When KAl6 (space group Pm-3m) is calculated with r²SCAN+D3(BJ), the DOS within ~0.2 eV of E_F is 0.548 states/eV per atom.